DFT results

When In2AsP (space group Pmn21) is calculated with hybrid DFT (HSE06), the calculated least direct gap is 0.80 eV, the density is 5.15 g/cm³ and the energy above competing phases is 5 meV/atom.
We ran DFT (r2SCAN) on Sc2InP (space group P63/mmc) and found that its calculated band gap is 0.0 eV.
We ran AMSET without the carriers' screening of phonons (r2SCAN's bands fitted to HSE06's, with spin-orbit coupling) on LaHTe (space group P-6m2) (temperature: 900, bands: hse06, carriers: electrons, doping: 19) and found that its mobility of electrons at 900 K by AMSET is 43 cm²/(V s), its mobility of electrons at 900 K by AMSET along the second-best axis is 54 cm²/(V s), its share of polar phonons in the pure crystal's scattering of electrons at 900 K is 98 %, its rate at which polar phonons scatter electrons in the pure crystal at 900 K is 129.2 per ps, its mobility with 10¹⁹ electrons per cm³ at 900 K by AMSET is 37 cm²/(V s) and its conductivity with 10¹⁹ electrons per cm³ at 900 K by AMSET is 60 S/cm.
We ran DFT (r2SCAN) on Sr3LaO4 (space group P4/nmm) and found that its magnetic moment is 0.0 μB/atom.